{"compound": "fragmentation of adsorbed CCHCHCHCC into CHCHCHC and C2 adspecies on Al-terminated RuAl(100)", "method": "optB88-vdW//rev-vdW-DF2", "remark": "not checked against measurements", "reaction energy relative to isolated adsorbed species, without coadsorbate interactions [eV]": 0.52}
{"compound": "a free-standing (110) film of 6 cation layers cut from tetragonal (P42/nmc) HfO2", "system": "indexed on a 3.6 × 3.6 × 5.2 Å cell, with 1 H2O taken up on each face per 26 Å² cell", "method": "HSE06 on r²SCAN+rVV10 geometries", "remark": "not checked against measurements", "relative energy of the parent bulk polymorph, referenced to bulk monoclinic P21/c [meV per cation]": 154.7}
{"compound": "amorphous WO₃ with an OH density of 4.1 nm⁻², as a model of native W oxide", "system": "reaction O-H* + Ru(tmm)(CO)3 → O-Ru(CO)3(tmm·H)* (Ru(tmm)(CO)3 = tricarbonyl(trimethylenemethane)ruthenium), surface cell area 1.46 nm², p = 10 Pa", "method": "transition-state theory on HSE06-D3(BJ)//r²SCAN+rVV10", "remark": "r2SCAN+rVV10 missed its lab check on sticking probabilities; one patch of a glass that a learned potential made", "Arrhenius E_a of the reaction from the adsorbed state at 250 °C [eV]": 0.71, "lg(k/s⁻¹) for the reaction starting from the adsorbed state, 250 °C": 5.7, "log10 of the back-reaction rate constant in s⁻¹ at 250 °C": 2.6, "log10 of the forward rate per site in s⁻¹ at 250 °C, ignoring the reverse reaction": -2.2}
{"compound": "amorphous In-Ga oxide (In:Ga = 1:5)", "system": "O atom (bonded to 3 Ga; 3.26 Å from the defect) at interstitial H (charge -1; as a hydroxyl; nearest metals Ga at 2.5 Å, Ga at 2.5 Å, Ga at 2.7 Å, Ga at 3.0 Å and Ga at 3.1 Å)", "method": "HSE06 on r²SCAN geometries", "remark": "such values missed their lab check; a learned potential made the glass; metals trap two of the electrons, and in HSE06 such forms are almost never as stable as charge +1; includes a lasting rearrangement of the glass", "electric quadrupole coupling constant C_Q of the O-17 nucleus [MHz]": 6.45}
{"compound": "dissociative attachment (e + CrBr → Cr + Br⁻, gas phase)", "method": "ωB97M-V//ωB97X-D3(BJ)", "remark": "not checked against measurements", "thermochemical threshold at 0 K [eV]": 0.04}
{"compound": "CoSi₂", "space_group": "Fm-3m", "system": "free-standing wire, 0.62 nm across and running along [110],, modeled as a periodic Co₃Si₆ cell of 9 atoms", "method": "PBEsol on rescaled r²SCAN geometries", "remark": "functionals differ widely on its moments", "DOS at E_F [states/(eV atom)]": 1.01}
{"compound": "reaction CH2OH* → CH2* + OH* on Si/Ti-terminated C54-TiSi2(131) (axes a < b < c)", "method": "RPBE//rev-vdW-DF2", "E_a from the adsorbed reactant [eV]": 0.42}
{"compound": "reaction in which aqueous F⁻ cleaves the Si-H bond of SiF₃-H", "system": "3 additional explicit water molecules, 1 M etchant, associative mechanism", "method": "DLPNO-CCSD(T)/CBS//B3LYP-D4 plus ωB97M-V/SMD solvation", "remark": "this method missed its lab check", "Gibbs energy of activation at 25 °C taken as the largest increase from the reactants or any preceding minimum [kJ/mol]": 88.3, "per-bond log10 TST rate (rate in s⁻¹) for 1 M etchant at T = 25 °C": -2.7}
{"compound": "bare TiN(100)", "system": "reaction [C4H9S]* + WCl5 → Cl* + [C4H9S]WCl4 at a full inhibitor layer of butanethiol (bound by BuSH → C4H9S* + ½ H2; 5.6 per nm²), less one molecule per cell,, 1.78 nm² cell", "method": "optB88-vdW//r²SCAN+rVV10", "remark": "not checked against measurements; other bonds change too; the reference layer relaxed to a lower form", "reaction energy from the separated reactants to the separated products [eV]": 0.19}
{"compound": "amorphous TiO2 with 4.1 OH per nm²", "system": "reaction O-H* + HfCl4 → O-HfCl3* + HCl at a full inhibitor layer of ethanol (bound by EtOH + OH* → C2H5O* + H2O; 4.1 per nm²), less one molecule per cell,, 1.46 nm² cell, gas at 10 Pa", "method": "transition-state theory on r²SCAN+rVV10", "remark": "not checked against measurements; from a constrained structure, not a true saddle; one patch of a glass that a learned potential made; the products lie above the transition state; with estimated vibrations", "log10 of the site-normalized net reaction rate in s⁻¹ at 150 °C, with competing channels neglected": -1.4, "log10 of the site-normalized net reaction rate in s⁻¹ at 250 °C, with competing channels neglected": 1.9, "log10 of the site-normalized net reaction rate in s⁻¹ at 350 °C, with competing channels neglected": 3.8}
{"compound": "TiN(100) (bare) versus OH-terminated a-SiO₂ at 4.1 per nm²", "system": "initial uptake of MoCl5 after the inhibitor (tert-butyl)(dimethylamino)dimethylsilane (100 Pa; a layer with a one-molecule gap in each cell wherever it stays), p_precursor = 10 Pa", "method": "transition-state theory on rev-vdW-DF2//r²SCAN+rVV10 (no better than guessing on published processes)", "remark": "this method missed its lab check on sticking probabilities; first steps on ideal surfaces, not a film's selectivity; one patch of a glass that a learned potential made; the slab has a lower form; this approach missed its lab check on selectivity", "orders of magnitude in uptake-rate ratio, TiN(100) over SiO₂, at 250 °C": 7.2}
{"compound": "amorphous phase of In-Ga-Zn-O with 2:2:1 cation stoichiometry", "system": "O atom (bonded to 3 In and 1 Ga; 2.68 Å from the defect) at interstitial H (charge -1; as H on metal; nearest metals Ga at 1.8 Å, In at 2.0 Å, In at 2.7 Å, In at 3.0 Å and Ga at 3.0 Å)", "method": "r2SCAN", "remark": "not checked against measurements; a learned potential made the glass; usually not the lowest form at this charge; without the cell's charged background, about 0.2 eV higher per unit of positive charge; with the core hole its sign may differ", "initial-state O 1s core-level binding energy shift relative to the O average in the defect-free film [eV]": 0.02, "initial-state ΔBE(O 1s) vs. the same atom without the defect [eV]": -0.02}
{"compound": "the reaction MoCp(CO)2(NO)* → MoCp(CO)(NO)* + CO* on Mo(110) precovered with 1.1 (Cp) per nm²", "system": "1.75 nm² cell", "method": "rev-vdW-DF2", "remark": "the barrier may be too high, as the path starts above the reactants' lowest state", "length of the breaking Mo-C bond in the transition state [Å]": 2.58, "transition-state imaginary-mode wavenumber with immobile slab atoms, sign dropped [cm-1]": 66, "net QTAIM charge on the adsorbate in the transition state [e]": -2.73, "ZPE(TS) − ZPE(reactant state) [eV]": -0.02}
{"compound": "zinc-blende Ge₀.₅Si₀.₅", "system": "Y substitutional on Si (Y(Si))", "method": "DD-RSH-CAM", "nearest-neighbour Y–Ge distance, charge state +1 [Å]": 2.71, "off-centre displacement of the Y atom at charge +1 [Å]": 1.10, "nearest-neighbour Y–Ge distance, charge state 0 [Å]": 2.71, "off-centre displacement of the Y atom at charge 0 [Å]": 1.08, "nearest-neighbour Y–Ge distance, charge state -1 [Å]": 2.75, "off-centre displacement of the Y atom at charge -1 [Å]": 1.10}
{"compound": "gas-phase dissociative electron attachment e⁻ + ZnCl(NEtMe) → ZnCl + NEtMe⁻", "method": "PBE0-D3(BJ)//ωB97X-D3(BJ)", "remark": "not checked against measurements", "thermochemical threshold at 0 K [eV]": 2.24}
{"compound": "a-Si₂N₂O (NH₂: 1.7 nm⁻², OH: 3.4 nm⁻², NH: 3.4 nm⁻²)", "system": "reaction NH2* + aniline → NHPh* + NH3, surface cell area 1.18 nm², p = 10 Pa", "method": "transition-state theory on rev-vdW-DF2//r²SCAN+rVV10", "remark": "not checked against measurements; its edge-sharing tetrahedra may be unusually reactive; one patch of a glass that a learned potential made; the slab has a lower form", "E_A (Arrhenius) for volatile product desorption at 250 °C [eV]": 0.26, "250 °C desorption rate constant of the gaseous product, as log10(k/s⁻¹)": 12.3}
{"compound": "single Ir atom on free-standing monolayer 1H-WSe₂ with a V_WSe6 vacancy complex (one W and its six Se neighbours missing)", "method": "r²SCAN+rVV10", "remark": "this method missed its lab check; the empty opening is metastable", "maximum binding energy over all sites, relative to the free atom (positive = bound) [eV]": 8.28, "lowest-energy-site energy with respect to bulk iridium [eV]": -0.69, "most favorable site energy, adatom on the perfect sheet as reference [eV]": -5.72}
{"compound": "clean (010) surface of orthorhombic NiSi (Pnma, b < a and b < c)", "system": "aniline adsorbed, surface cell area 1.13 nm², p = 10 Pa", "method": "transition-state theory on r²SCAN+rVV10", "remark": "not checked against measurements; the slab has a lower form", "log₁₀ of the equilibrium fractional surface coverage of the undissociated molecule at 250 °C, reactions excluded": 0.0}
{"compound": "H₂(ads) on HfSi(210) (Si-term., b < c < a)", "method": "optB88-vdW//rev-vdW-DF2", "remark": "the same calculation in rev-vdW-DF2 missed its lab check", "energy of adsorption (negative = exothermic) [eV]": -0.37}
{"compound": "amorphous InGaZnO4 of low density (5.24 g/cm³)", "system": "In atom (neighbours O at 2.10, 2.10, 2.12, 2.19 and 2.23 Å; nearest metal Zn at 2.98 Å; 3.66 Å from the defect) at an O vacancy holding one H (charge 0; as H on metal; the missing O was bonded to 1 In, 1 Ga and 1 Zn; nearest metals Zn at 1.9 Å, In at 2.3 Å, Ga at 3.2 Å, In at 3.7 Å and In at 3.8 Å)", "method": "LAK on r²SCAN geometries", "remark": "a learned potential made the glass; it may ionize in a larger cell; this form is never the stable one in HSE06", "s-channel spin population in the atom's projector augmented-wave sphere [electrons]": 0.015, "p-projected spin density integrated over the atomic PAW sphere [electrons]": 0.003, "local d spin magnetization in the PAW sphere [electrons]": 0.000}
{"compound": "electron-attachment-induced fragmentation of vapor-phase ZrClBr₂ into ZrClBr⁻ and neutral Br", "method": "ωB97M-V//ωB97X-D3(BJ)", "remark": "not checked against measurements; a ground state's spin is unsure", "thermochemical threshold at 0 K [eV]": 2.90}
{"compound": "additional O atom in a-Ru₇₂B₂₈", "system": "mean over sampled cells, zero-point vibrations neglected", "method": "RPBE on rescaled r²SCAN geometries", "remark": "not checked against measurements; leaves out a cell with no converged saddle; for H in metallic glasses such barriers are mostly above the measured ones; a learned potential made the glass", "E_a,perm (per atom, vs. triplet O₂ gas) [eV]": 1.35, "diffusion activation energy E_D [eV]": 1.44}
{"compound": "amorphous phase of In-Ga-Zn-O with 1:3:6 cation stoichiometry", "system": "Zn atom (bonded to 5 O at 1.96 to 2.35 Å), undefected host, quenched structure no. 3", "method": "LAK on r²SCAN geometries", "remark": "such values missed their lab check; a learned potential made the glass", "C_Q (e²qQ/h) of ⁶⁷Zn [MHz]": 35.1}
{"compound": "ionizing electron–MnBr(CO) collision in the gas phase that yields the MnBr cation, a neutral CO fragment and 2 free electrons", "method": "B2GP-PLYP-D3(BJ)//ωB97X-D3(BJ)", "remark": "not checked against measurements; spin-contaminated", "thermochemical threshold at 0 K [eV]": 8.03}
{"compound": "interfacial Co at coincident Cu(111)/Ti(0001)", "system": "most stable solute site, one solute atom every 0.66 nm², 4:3 match of surface cells, rotated 30°, Ti strained -0.6% and -0.6% in-plane", "method": "r2SCAN", "remark": "an idealized interface, with no sites tried inside the Ti", "solute-to-nearest-Cu distance for the Co solute [Å]": 2.42, "solute-to-nearest-Ti distance for the Co solute [Å]": 2.62, "m_Hirshfeld of the Co solute [μB]": 1.60, "Voronoi volume of the Co solute [Å3]": 12.1}
{"compound": "wurtzite AlN containing 29.2 at.% scandium relative to total cations", "system": "stress-free, one Al₃₄Sc₁₄N₄₈ SQS, most favourable unconstrained ferroelectric reversal path identified in a cell of 48 f.u.", "method": "PBEsol", "remark": "not checked against measurements", "energy barrier to polarisation reversal, ΔE_b [meV per formula unit]": 65.4}
{"compound": "amorphous Si₃N₄ film surface with NH₂ and NH site densities of 4.3 and 4.3 nm⁻², respectively", "system": "pivalic acid adsorbed, lateral cell area: 1.16 nm²", "method": "r²SCAN+rVV10", "remark": "not checked against measurements; one patch of a glass that a learned potential made; the slab has a lower form", "molecular adsorption energy (negative if bound) [eV]": -1.08}
{"compound": "Ti(C₂H₅)I₃* decomposition to TiI₃* + C₂H₅* on an Al-terminated γ-TiAl(110) slab", "method": "optB88-vdW//rev-vdW-DF2", "remark": "this method puts whole depositions too far uphill", "reaction energy relative to isolated adsorbed species, without coadsorbate interactions [eV]": 0.11}
{"compound": "amorphous indium-zinc oxide (2:1 In:Zn)", "system": "Zn atom (bonded to 4 O; 2.68 Å from the defect) at interstitial H (charge +1; as a hydroxyl; nearest metals Zn at 2.7 Å, In at 2.7 Å, In at 2.9 Å, Zn at 3.0 Å and In at 3.2 Å)", "method": "r2SCAN", "remark": "such values missed their lab check; a learned potential made the glass", "C_Q (e²qQ/h) of ⁶⁷Zn [MHz]": 28.8, "η (EFG)": 0.81}
{"compound": "atomic bromine adsorbed as a layer on Hf/N-terminated HfN(100)", "system": "simulation cell of 1.03 nm² in the surface plane", "method": "rev-vdW-DF2", "remark": "not checked against measurements; lies above a mixture of thinner and denser layers in rev-vdW-DF2; the program warned about an electronic state", "average formation energy per adsorbate at a coverage of 6.8 nm⁻², relative to gas-phase Br₂ [eV]": -2.64}
{"compound": "a free-standing (101) film of 5 cation layers cut from tetragonal (P42/nmc) Hf0.5Zr0.5O2", "system": "indexed on a 3.6 × 3.6 × 5.2 Å cell, Hf and Zr in alternate planes, with 4 HF taken up on each face per 45 Å² cell", "method": "r²SCAN+rVV10", "remark": "not checked against measurements; it may have no barrier to the lower form; sensitive to the arrangement of H; only metastable", "relaxation of the metal-layer spacing d_1,2 compared with the bulk crystal (first layer on the side with the higher vacuum energy level) [%]": 0.5, "relaxation of the metal-layer spacing d_2,3 compared with the bulk crystal (first layer on the side with the higher vacuum energy level) [%]": 0.4, "relaxation of the metal-layer spacing d_3,4 compared with the bulk crystal (first layer on the side with the higher vacuum energy level) [%]": 0.4, "relaxation of the metal-layer spacing d_4,5 compared with the bulk crystal (first layer on the side with the higher vacuum energy level) [%]": 0.3}
{"compound": "reaction CrOF₃(g) + e⁻ → CrOF₂⁺(g) + F⁻(g) + e⁻", "method": "r²SCAN-D4//ωB97X-D3(BJ)", "remark": "not checked against measurements; the double hybrid and the other functionals disagree", "thermochemical threshold at 0 K [eV]": 11.55}